## a-SiO2 with a surface OH coverage of 4.1 per nm², reaction O-H* + Cu(hfac)2 → O-Cu(hfac)* + Hhfac (Cu(hfac)2 = bis(hexafluoroacetylacetonato)copper) at a full inhibitor layer of (dimethylamino)trimethylsilane (bound by SiMe3(NMe2) + H* → SiC3H9* + C2H7N; 2.8 per nm²), less one molecule per cell,, 1.45 nm² surface unit cell, gas-phase pressure of 10 Pa
transition-state theory on r²SCAN+rVV10 results
remark: not checked against measurements; an unconfirmed saddle; one patch of a glass that a learned potential made; the slab has a lower form; with estimated vibrations
lg(r_net / s⁻¹) per site, competing pathways excluded, T = 150 °C: -6.4
lg(r_net / s⁻¹) per site, competing pathways excluded, T = 250 °C: -5.1
lg(r_net / s⁻¹) per site, competing pathways excluded, T = 350 °C: -4.5

## bare Rh(111), reaction Hf(NMe2)4 → Hf(NMe2)3* + NMe2* (Hf(NMe2)4 = tetrakis(dimethylamido)hafnium), 0.99 nm² cell, gas at 10 Pa
transition-state theory on rev-vdW-DF2//r²SCAN+rVV10 results
remark: this method missed its lab check on sticking probabilities; crowded by its periodic images; its electronic state is in doubt; r2SCAN+rVV10's magnetism here may be an artefact; the product can fall back, so it assumes a further step that takes 1 s; with estimated vibrations
lg(r_net / s⁻¹) per site, competing pathways excluded, T = 150 °C: -7.6
lg(r_net / s⁻¹) per site, competing pathways excluded, T = 250 °C: -6.2
lg(r_net / s⁻¹) per site, competing pathways excluded, T = 350 °C: -5.3
lg(r_net / s⁻¹) per site, competing pathways excluded, T = 450 °C: -4.6

## amorphous HfO2 with 6.7 OH per nm², reaction O-H* + Ru(acac)3 → O-Ru(acac)2* + Hacac (Ru(acac)3 = tris(acetylacetonato)ruthenium), 2.39 nm² cell, gas at 10 Pa
transition-state theory on r²SCAN+rVV10 results
remark: this method missed its lab check on sticking probabilities; one patch of a glass that a learned potential made
lg(r_net / s⁻¹) per site, competing pathways excluded, T = 150 °C: -2.8
lg(r_net / s⁻¹) per site, competing pathways excluded, T = 250 °C: -2.5
lg(r_net / s⁻¹) per site, competing pathways excluded, T = 350 °C: -2.8
lg(r_net / s⁻¹) per site, competing pathways excluded, T = 450 °C: -3.0

## bare TiN(100), reaction Mo(cht)(CO)3 → C10H7MoO3* + H* (by C-H scission, on the surface's metal atoms; Mo(cht)(CO)3 = tricarbonyl(cycloheptatriene)molybdenum) at a full inhibitor layer of 3-hexyne (bound by hexyne → C6H9* + ½ H2; 2.8 per nm²), less one molecule per cell,, 1.78 nm² cell, gas at 10 Pa
transition-state theory on r²SCAN+rVV10 results
remark: not checked against measurements; assumes that the H is carried off; from a constrained structure, not a true saddle; its electronic state is in doubt; other bonds change too; with estimated vibrations
lg(r_net / s⁻¹) per site, competing pathways excluded, T = 150 °C: -5.9
lg(r_net / s⁻¹) per site, competing pathways excluded, T = 250 °C: -5.2
lg(r_net / s⁻¹) per site, competing pathways excluded, T = 350 °C: -4.8

## clean W(110) surface, reaction HfCl4 → HfCl3* + Cl* at a full inhibitor layer of FC6H4NH2 (bound by FC6H4NH2 → C6H5NF* + ½ H2; 2.7 per nm²), 1.48 nm² surface unit cell, gas-phase pressure of 10 Pa
transition-state theory on optB88-vdW//r²SCAN+rVV10 results
remark: not checked against measurements; from a constrained structure, not a true saddle; may include the layer's own decomposition; other bonds change too; the inhibitors move aside, over an unknown barrier; with estimated vibrations
lg(r_net / s⁻¹) per site, competing pathways excluded, T = 150 °C: 4.2
lg(r_net / s⁻¹) per site, competing pathways excluded, T = 250 °C: 4.1

## amorphous MoO3 with 4.1 OH/nm² (model of the native oxide on Mo), reaction O-H* + Ru(EtCp)2 → O-Ru(EtCp)* + EtCpH (Ru(EtCp)2 = bis(ethylcyclopentadienyl)ruthenium) at a full inhibitor layer of bis(dimethylamino)dimethylsilane (bound by SiMe2(NMe2)2 + H* → SiC4H12N* + C2H7N; 2.0 per nm²), 1.46 nm² surface unit cell, gas-phase pressure of 10 Pa
transition-state theory on HSE06-D3(BJ)//r²SCAN+rVV10 results
remark: not checked against measurements; a higher saddle may lie on the way; a spectator ligand has slipped on or left its metal; a structure isn't fully relaxed; no saddle was found; one patch of a glass that a learned potential made; the products lie above the transition state; with estimated vibrations
lg(r_net / s⁻¹) per site, competing pathways excluded, T = 150 °C: -30.0
lg(r_net / s⁻¹) per site, competing pathways excluded, T = 250 °C: -24.4
lg(r_net / s⁻¹) per site, competing pathways excluded, T = 350 °C: -20.6

## clean Cu(111) surface, reaction [C4H2S]H* + RuO4 → [C4H2S]ORuO2(OH)* at a full inhibitor layer of thiophene (bound by thiophene → C4H3S* + ½ H2; 4.7 per nm²), 1.48 nm² surface unit cell, gas-phase pressure of 10 Pa
transition-state theory on optB88-vdW//r²SCAN+rVV10 results
remark: not checked against measurements; the adsorbed precursor is ionized, so this holds only at about one per cell; with estimated vibrations
lg(r_net / s⁻¹) per site, competing pathways excluded, T = 150 °C: 2.8
lg(r_net / s⁻¹) per site, competing pathways excluded, T = 250 °C: 2.3
lg(r_net / s⁻¹) per site, competing pathways excluded, T = 350 °C: 1.2

## NH2- and H-passivated Si(100)-(2×1) with one of each on every dimer and the NH2 groups lined up on a single side of the row, reaction N-H* + Ru(dmbd)(CO)3 → N-Ru(CO)3(dmbd·H)* (Ru(dmbd)(CO)3 = tricarbonyl(2,3-dimethylbutadiene)ruthenium), 1.18 nm² surface unit cell, gas-phase pressure of 10 Pa
transition-state theory on rev-vdW-DF2//r²SCAN+rVV10 results
remark: this method missed its lab check on sticking probabilities; a lower path may exist; the product can fall back, so it assumes a further step that takes 1 s; with estimated vibrations
lg(r_net / s⁻¹) per site, competing pathways excluded, T = 150 °C: -22.2
lg(r_net / s⁻¹) per site, competing pathways excluded, T = 250 °C: -20.7
lg(r_net / s⁻¹) per site, competing pathways excluded, T = 350 °C: -19.8
lg(r_net / s⁻¹) per site, competing pathways excluded, T = 450 °C: -19.0

## Mo(110), with half a layer of O in threefold hollows (2×1), reaction MoCl5 → MoCl4* + Cl* at a full inhibitor layer of aniline (bound by aniline → C6H6N* + ½ H2; 3.9 per nm²), less one molecule per cell,, 1.82 nm² cell, gas at 10 Pa
transition-state theory on rev-vdW-DF2//r²SCAN+rVV10 results
remark: not checked against measurements; the adsorbed precursor is ionized, so this holds only at about one per cell; the product can fall back, so it assumes a further step that takes 1 s; with estimated vibrations
lg(r_net / s⁻¹) per site, competing pathways excluded, T = 250 °C: -0.1
lg(r_net / s⁻¹) per site, competing pathways excluded, T = 400 °C: -3.2
lg(r_net / s⁻¹) per site, competing pathways excluded, T = 550 °C: -5.1

## bare Pt(111), reaction C6H17N2Si* → CH2* + C5H15N2Si* at a full inhibitor layer of bis(dimethylamino)dimethylsilane (bound by SiMe2(NMe2)2 → SiC6H17N2* + ½ H2; 1.2 per nm²), 1.67 nm² cell
transition-state theory on optB88-vdW//r²SCAN+rVV10 results
remark: r2SCAN+rVV10 missed its lab check on layers' densities and losses; faster ways of decomposing weren't searched; the product can fall back, so it assumes a further step that takes 1 s; the products may lie far above their lowest places; with estimated vibrations
lg(r_net / s⁻¹) per site, competing pathways excluded, T = 150 °C: -1.6
lg(r_net / s⁻¹) per site, competing pathways excluded, T = 250 °C: -0.4
lg(r_net / s⁻¹) per site, competing pathways excluded, T = 350 °C: -0.3
lg(r_net / s⁻¹) per site, competing pathways excluded, T = 450 °C: -0.3

## a-Al2O3 with a surface OH coverage of 7.2 per nm², reaction [C8H17O3P]H* + MoO2Cl2 → [C8H17O3P]MoO2Cl* + HCl at a full inhibitor layer of octylphosphonic acid (bound by OctPO3H2 → OctPO3H2*; 4.5 per nm²), less one molecule per cell,, 1.11 nm² surface unit cell, gas-phase pressure of 10 Pa
transition-state theory on ωB97M-V//r²SCAN+rVV10 results
remark: not checked against measurements; a chelated product may be lower; from a constrained structure, not a true saddle; one patch of a glass that a learned potential made; the products lie above the transition state; the reference layer relaxed to a lower form; the slab has a lower form; with estimated vibrations
lg(r_net / s⁻¹) per site, competing pathways excluded, T = 250 °C: 2.8
lg(r_net / s⁻¹) per site, competing pathways excluded, T = 400 °C: 2.5
lg(r_net / s⁻¹) per site, competing pathways excluded, T = 550 °C: 2.2

## clean Ru(0001) surface, reaction Hf(NMe2)4 → Hf(NMe2)3* + NMe2* (Hf(NMe2)4 = tetrakis(dimethylamido)hafnium) at a full inhibitor layer of 1,3-diisopropylimidazol-2-ylidene (bound by IiPr → C9H15N2* + ½ H2; 1.9 per nm²), 1.57 nm² surface unit cell, gas-phase pressure of 10 Pa
transition-state theory on optB88-vdW//r²SCAN+rVV10 results
remark: not checked against measurements; from a constrained structure, not a true saddle; the final products' energy is unknown; with estimated vibrations
lg(r_net / s⁻¹) per site, competing pathways excluded, T = 150 °C: -55.9
lg(r_net / s⁻¹) per site, competing pathways excluded, T = 250 °C: -46.5
lg(r_net / s⁻¹) per site, competing pathways excluded, T = 350 °C: -40.1

## clean NiSi(010) (Pnma setting, b the shortest axis), reaction Hf(NMe2)4 → Hf(NMe2)3* + NMe2* (Hf(NMe2)4 = tetrakis(dimethylamido)hafnium) at a full inhibitor layer of butanethiol (bound by BuSH → C4H9S* + H*; 4.4 per nm²), less one molecule per cell,, 1.13 nm² surface unit cell, gas-phase pressure of 10 Pa
transition-state theory on rev-vdW-DF2//r²SCAN+rVV10 results
remark: not checked against measurements; crowded by its periodic images; from a constrained structure, not a true saddle; the final products' energy is unknown; the reference layer relaxed to a lower form; the slab has a lower form; with estimated vibrations
lg(r_net / s⁻¹) per site, competing pathways excluded, T = 150 °C: -45.9
lg(r_net / s⁻¹) per site, competing pathways excluded, T = 250 °C: -38.5
lg(r_net / s⁻¹) per site, competing pathways excluded, T = 350 °C: -33.4